First-principles data

| Crystal | Space group | Functional | Remark | Energy of mixing from Sc3InN and Y3InN in the Pm-3m structure [meV/atom] |
|---|---|---|---|---|
| InNScY2 | P4/mmm | HSE06 | doubtful: it includes the strain energy of another functional's geometry | 22.71 |